First-principles data

Task: estimate the DD-PBE0 on HSE06 geometries result for an Y atom occupying a Si lattice site (Y_Si) in β-Si3N4 (charge 0, spin 1/2, about Cs symmetry, nucleus: N with 2 Si at 1.73 Å and 1 Y at 2.17 Å, with the most spin).
Answer: isotropic ¹⁴N hyperfine coupling a 21.4 MHz, axial ¹⁴N hyperfine coupling b (A∥ = a + 2b) 33.8 MHz, quadrupole coupling eQVzz/h of ¹⁴N 4.92 MHz and net spin on the atom (in its Voronoi cell) 0.691 electrons

Q: What does DFT (r2SCAN) give for an In atom (bonded to 5 O and 1 H; to 5 O without the defect; 2.33 Å from the defect) at interstitial H (charge -1; as H on metal; nearest metals In at 1.9 Å, In at 2.3 Å, Zn at 2.6 Å, Zn at 2.9 Å and In at 3.2 Å) in amorphous indium-zinc oxide (5:1 In:Zn) (remark: not checked against measurements; a learned potential made the glass; usually not the lowest form at this charge; without the cell's charged background, about 0.2 eV higher per unit of positive charge; with the core hole its sign may differ)?
A: The initial-state In 1s binding-energy shift (relative to its element's mean in the defect-free film) is -0.32 eV and the initial-state In 1s binding-energy shift (relative to the same atom without the defect) is -0.11 eV.

Task: estimate the r2SCAN+rVV10 result for one He atom on free-standing monolayer 1H-MoS2 with one Mo vacancy (in its well within the opening).
Answer: distance from the sheet's mid-plane 0.00 Å, lateral distance from the defect's centre 0.00 Å, Bader charge of He -0.07 e, shortest distance from the guest He to the sheet's S 2.54 Å, widening of the opening (mean in-plane move of the nearest atoms away from the guest) 0.05 Å and largest displacement of an atom of the sheet 0.08 Å

Q: What does hybrid DFT (HSE06) give for substitutional Bi on the W site in freestanding 2H-WS2 monolayer?
A: The highest stable charge is 1 e and the lowest stable charge is -1 e.